DFT results

- AlClF adsorbed on Al/Rh-terminated RhAl(110): rev-vdW-DF2 shortest bond from adsorbate Al to surface Rh 2.52 Å, shortest bond from adsorbate Al to surface Al 2.72 Å, shortest bond from adsorbate F to surface Al 1.94 Å, Al-Cl bond length within the adsorbate 2.11 Å, Al-F bond length within the adsorbate 1.81 Å